Computed values

At the DFT (r2SCAN) level, InAl3Sb4 [I-42m] (temperature: 300) shows a lattice thermal conductivity along the c axis at 300 K (BTE, r2SCAN) of 18.58 W/m·K. According to DFT (r2SCAN), praseodymium tetraboride [P4/mbm, No. 127] has a mass density of 5.58 g cm⁻³, a ΔE vs. competing phases of -59 meV atom⁻¹ and a D(EF) of 0.08 per eV per atom. Experimentally, it has a density of 5.74 g/cm³ (tetragonal).